Computed values

r2SCAN+rVV10 predicts that a CuLaP2Se6 monolayer isostructural with monolayer CuInP2S6 (lowest-energy structure from a 1×2 supercell search, polar-phase lattice, space group P1) (remark: not checked against measurements; only roughly relaxed, and may have returned to the polar or another known form) has an energy difference from the polar phase of -185.00 meV per 10-atom cell, a magnitude of the electrostatic potential drop across it of 0.35 V and a vertical distance between the topmost and bottommost atoms of 4.53 Å.
r2SCAN gives a CuInP2S6-type monolayer of AgBiP2Se6 (in a form with no polar shift, on the polar form's lattice) (remark: not checked against measurements; it has no polar well) an energy difference from the polar phase of 0.02 meV per 10-atom cell.